crystal & space group & measured & method & polycrystalline shear modulus G [GPa] & Young's modulus (isotropic average) [GPa] & aggregate Poisson's ratio & elastic tensor component C11 [GPa] & elastic tensor component C12 [GPa] & elastic tensor component C13 [GPa] \\
\hline
rock-salt LiBr & Fm-3m & shear modulus = 14.7 GPa (rock salt, 300 K, Hill average of single-crystal elastic constants, ultrasonic pulse), Young's modulus = 37.67 GPa (NaCl structure, polycrystal, 298 K, Voigt-Reuss-Hill average of single-crystal constants, from single-crystal elastic constants), Poisson's ratio = 0.259 (rock salt, 300 K, Hill average of single-crystal elastic constants, ultrasonic pulse), C11 = 39.37 GPa (NaCl structure, single crystal, 298 K, adiabatic, ultrasonic), C12 = 18.7 GPa (rocksalt) & B3LYP & 13.7 & 34.5 & 0.263 & 34.8 & 19.0 & 19.0 \\